| formula | symmetry | system | method | remark | result |
|---|---|---|---|---|---|
| monoclinic HfO2 | P21/c | Sc on Hf's site next to W on Hf's site, charge 0, spin 1/2, about C1 symmetry, nucleus: W with 7 O at 1.90 to 2.22 Å, part of the defect and with the most spin | DFT-HSE06 | - | integrated spin magnetization in the atom's Voronoi volume 0.763 electrons; net s-electron spin within the atom's projector augmented-wave sphere 0.042 electrons; net p-electron spin within the atom's projector augmented-wave sphere 0.003 electrons; d-projected spin magnetization within the atom's PAW sphere 0.739 electrons; atomic f spin population ρf (PAW sphere) 0.001 electrons |
| 4H-silicon carbide | - | Au interstitial defect, 4H polytype, charge 0, spin 1/2, about C1 symmetry, nucleus: C with 3 Si at 1.81 to 1.90 Å and 1 Au at 2.01 Å, 2.43 Å from the atom with the most spin | r2SCAN on HSE06 geometries | this charge is never the stable one | integrated spin magnetization in the atom's Voronoi volume 0.072 electrons |
| diamond cubic silicon | Fd-3m | substitutional In paired with substitutional C, charge 0, spin 1/2, about Cs symmetry, nucleus: Si with 3 Si at 2.33 to 2.35 Å and 1 In at 2.56 Å, 4.05 Å from the atom with the most spin | r2SCAN on HSE06 geometries | the cell is far too small for this state | integrated spin magnetization in the atom's Voronoi volume 0.008 electrons |
| ordered Hf0.5Zr0.5O2 | Pc | Si at the Hf position paired with La at the Hf position, polar orthorhombic phase, Hf and Zr in alternate (001) planes, charge 0, spin 1/2, about C1 symmetry, nucleus: Si with 4 O at 1.66 to 1.69 Å, part of the defect, 3.0 Å from the atom with the most spin | DD-PBE0 on HSE06 geometries | a lower, rearranged state exists | integrated spin magnetization in the atom's Voronoi volume -0.002 electrons |
| hafnon (hafnium silicate) | - | N at the O position paired with N at the O position, charge -1, spin 1/2, about C1 symmetry, nucleus: Hf with 7 O at 2.10 to 2.34 Å and 1 N at 2.19 Å, 4.74 Å from the atom with the most spin | DD-PBE0 on HSE06 geometries | this charge is never the stable one | integrated spin magnetization in the atom's Voronoi volume 0.010 electrons |
| monoclinic ZrO2 | P21/c | Ge on Zr's site next to Sr on Zr's site, charge -1, spin 1/2, about C1 symmetry, nucleus: Zr with 7 O at 2.07 to 2.21 Å, 2.16 Å from the atom with the most spin | PBEsol on HSE06 geometries | this charge is never the stable one | integrated spin magnetization in the atom's Voronoi volume -0.004 electrons |